DFT results

crystal	space group	method	result
La2AsS	P4/mmm	r²SCAN+rVV10	average interband ε₂ between 800 and 2500 nm 2.3
Sn<sub>3</sub>VLa	P6<sub>3</sub>/mmc, hexagonal	r²SCAN with spin–orbit coupling	orbital contribution to the V magnetic moment with spins oriented along the c axis -0.016 μB; m<sub>L</sub>(V) with spins along the a direction -0.035 μB